DFT results

DFT (PBEsol) run on Ni3Cu5In4 in P-3m1, #164, (10-10)-oriented surface, 3.7 Å film finished: electronic DOS in a window of about ±0.2 eV centered on the Fermi energy = 0.397 states/eV per atom
DFT (PBEsol) run on NiAgCu2 in R3m, #160, (11-20)-oriented surface, 6.6 Å film finished: electronic DOS in a window of about ±0.2 eV centered on the Fermi energy = 0.657 states/eV per atom, spin polarization P close to the Fermi level = -34.71 %, maximum spin magnetic moment on a single atom = 0.458 μB
MS-PBEl run on HgP2 in Cm, #8 (remark: doubtful: it includes the strain energy of another functional's geometry) finished: heat of formation = 0.03 eV atom⁻¹
HLE17 run on Mo2S3Te in C2/m, sheet, 1 layer (remark: doubtful) finished: electron affinity (EA) = 4.82 eV
DFT (r2SCAN) run on Ba2SrSn2Sb4 in C2/m finished: unit-cell parameter a = 16.80 Å, lattice constant b = 5.326 Å, unit-cell edge length c = 7.621 Å, calculated density = 5.540 g/cc, mean nearest-neighbor separation = 3.150 Å, conventional-cell β = 107.2 degrees
DD-r²SCANH run on ordered Mg0.4Zn0.6Se0.8Te0.2 in R3m, #160 finished: theoretical largest gap near EF = 2.085 eV, theoretical HOMO-LUMO energy gap ΔEHL = 2.085 eV
DFT (r2SCAN) run on La8Sb3As2S3 in C2/m, #12 finished: aggregate shear-wave velocity VS = 2.564 km s⁻¹, ΘD (elastic) = 271.7 K
DFT (r2SCAN) run on Sc2IrPt in P4/mmm finished: theoretical bandgap energy = 0.00 eV
SCAN run on Hf2PtSe4Te2 in Cm (remark: doubtful) finished: electron effective mass m* = 1.24 m_0
r²SCAN+D3(BJ) run on BaNbAs in P4/nmm finished: electronic DOS in a window of about ±0.4 eV centered on the Fermi energy = 0.410 states/eV per atom
DFT (LDA) run on AlBP2 in Pmn21, #31, (100)-oriented surface, 15.5 Å film finished: theoretical bandgap energy = 1.14 eV
DFT (r2SCAN) run on HfPtGe in Pnma, #62, (001)-oriented surface, 11.5 Å film finished: mean nearest-neighbor separation = 2.607 Å, slab thickness between the outermost nuclei = 10.15 Å, minimum interatomic distance = 2.502 Å